{"compound": "rutile VO2", "space_group": "P42/mnm", "system": "(101) surface, 7.2 Å film", "method": "r²SCAN", "workfunction [eV]": 5.13, "measured": "VO2 (P21/c): work function = 4.81 eV"}
{"compound": "orthorhombic germanium selenide", "system": "Sn replacing Se (Sn_Se), 1 out of 16", "method": "HSE", "remark": "doubtful: it includes the strain energy of another functional's geometry", "substitution energy E_sub [eV]": 2.17}
{"compound": "monoclinic Rb2ZrCl4Br2", "space_group": "C2/m", "method": "HSE", "atomic volume [Å^3/atom]": 33.4}
{"compound": "Au2Ag3", "space_group": "C2/m", "system": "(001) surface, 4.5 Å film", "method": "r²SCAN", "average nearest-neighbor distance ⟨d_NN⟩ [Å]": 2.812, "slab thickness between the outermost nuclei [Å]": 3.331, "smallest interatomic separation [Å]": 2.803}